crystal	space group	case	method	remark	substitutional energy [eV]
ZrPtIn5	P4/mmm	Pd substituting for Pt, 1 in 4	DFT-LDA	doubtful: it includes the strain energy of another functional's geometry	0.05
W2Ir5Pt	Amm2	Rh substituting for Ir (site 2 of 3), 1 in 20	r2SCAN+SOC	doubtful: it includes the strain energy of another functional's geometry	-0.07
molybdenum diphosphide (MoP$_2$)	Cmc2$_1$, no. 36	titanium atom occupying a molybdenum lattice site (Ti$_{Mo}$), 1 in 12	PET-OMat-S (machine-learned potential)	-	-0.68
Pd$_2$HfTe$_6$	P-3m1, no. 164	molybdenum atom occupying a palladium lattice site (Mo$_{Pd}$), 1 in 8	HSE06+D3(BJ)	-	1.28
Nb$_2$Zr$_3$CN$_4$	Cm, no. 8	tungsten atom occupying a niobium lattice site (W$_{Nb}$) (next to 3 C and 3 N), 1 in 6	MS-B86bl	doubtful: it includes the strain energy of another functional's geometry	1.91
Zn$_3$Cd$_2$Mg$_3$S$_8$	Pm, no. 6	gallium atom occupying a magnesium lattice site (Ga$_{Mg}$) (site 3 of 3), 1 in 6	DFT (r2SCAN)	-	3.10
Ga$_3$Co$_4$Hf	P4/mmm, no. 123	scandium atom occupying a hafnium lattice site (Sc$_{Hf}$), 1 in 4	DFT (r2SCAN)	-	-0.01
Ga$_2$In$_5$Sb$_7$	I-4m2, no. 119	sulfur atom occupying an antimony lattice site (S$_{Sb}$) (site 3 of 4), 1 in 14	DFT (r2SCAN)	-	-0.09
ZnNb$_4$C$_2$P	P-6m2, no. 187	gallium atom occupying a zinc lattice site (Ga$_{Zn}$), 1 in 4	hybrid DFT (HSE06)	-	-0.77
Zn$_4$ScLa$_3$	P4/mmm, no. 123	titanium atom occupying a scandium lattice site (Ti$_{Sc}$), 1 in 4	DFT-LDA	doubtful: it includes the strain energy of another functional's geometry	0.63
Cu3N	Pm-3m	Ga substituting for Cu, 1 in 24	hybrid DFT (HSE06)	doubtful: it includes the strain energy of another functional's geometry	1.42
fluorite-type PtSn2	Fm-3m	Au substituting for Pt, 1 in 8	DFT (r2SCAN)	-	1.34
orthorhombic copper zinc germanium sulfide	-	iron atom occupying a copper lattice site (Fe$_{Cu}$), 1 in 8	hybrid DFT (HSE06)	doubtful: it includes the strain energy of another functional's geometry	0.39
Mo$_5$Sb$_4$	I4/m, no. 87	tin atom occupying an antimony lattice site (Sn$_{Sb}$), 1 in 12	hybrid DFT (HSE06)	doubtful: it includes the strain energy of another functional's geometry	0.24
InPd$_9$Mg$_2$	P4/mmm, no. 123	silver atom occupying an indium lattice site (Ag$_{In}$), 1 in 4	PET-OMat-S (machine-learned potential)	-	1.58
La8P3NS3	R-3m	Te substituting for P, 1 in 6	DFT (r2SCAN)	-	0.49